Computed values

| Compound | Case | Functional | Remark | Result |
|---|---|---|---|---|
| the reaction RuCp2* → Ru(Cp)* + (Cp)* on Ru(0001) precovered with 10.1 H per nm² | 1.59 nm² cell | r2SCAN+rVV10//rev-vdW-DF2 | the same calculation in rev-vdW-DF2 missed its lab check on clean surfaces' barriers; the search may have missed a lower arrangement of the layer; DFT didn't follow the whole path | ETS − EIS, with the adsorbed reactant as initial state 1.40 eV; transition-state energy relative to the gas-phase reactant 0.21 eV |
| the reaction CH3CCCCH2* → CH2CCCCH2* + H* on Ru/Si-terminated CsCl-type RuSi(110) | - | r2SCAN+rVV10//rev-vdW-DF2 | the same calculation in rev-vdW-DF2 missed its lab check | ETS − EIS, with the adsorbed reactant as initial state 0.78 eV |
| surface reaction CH3CH(C)NC(CH3)N_ads → CH3C(N)N_ads + CH3CHC_ads over Co(0001) | - | optB88-vdW//rev-vdW-DF2 | the same calculation in rev-vdW-DF2 missed its lab check | ETS − EIS, with the adsorbed reactant as initial state 0.81 eV |
| CH2OH_ads → HCHO_ads + H_ads on silicon-terminated tetragonal MoSi2(112) | - | rev-vdW-DF2 | this method missed its lab check | ETS − EIS, with the adsorbed reactant as initial state 0.94 eV |
| elementary step SiI3OCH3* + * → CH3O* + SiI3* on Si-terminated TaSi2(10-12) | - | r2SCAN+rVV10//rev-vdW-DF2 | the same calculation in rev-vdW-DF2 missed its lab check; the path may rise further; only an estimate, as no saddle converged; further bonds break past the saddle | ETS − EIS, with the adsorbed reactant as initial state 0.42 eV; transition-state energy relative to the gas-phase reactant -0.29 eV |
| H loss from BHN(C(CH3)(NCH3))(CH3)* to give BN(C(CH3)(NCH3))(CH3)* + H* on the Rh(111) facet | - | RPBE//rev-vdW-DF2 | - | ETS − EIS, with the adsorbed reactant as initial state 0.08 eV |
| the reaction Al(dmap)* → Al* + dmap* on Al-terminated θ-CuAl2(001) | dmap: 1-dimethylamino-2-propoxide | rev-vdW-DF2 | this method missed its lab check; DFT didn't follow the whole path | ETS − EIS, with the adsorbed reactant as initial state 1.05 eV |
| SiHN(CH3)2* -> SiN(CH3)2* + H* on PtSi(011) with Si termination, in the b < a < c setting | - | r2SCAN+rVV10//rev-vdW-DF2 | the same calculation in rev-vdW-DF2 missed its lab check | ETS − EIS, with the adsorbed reactant as initial state 0.64 eV |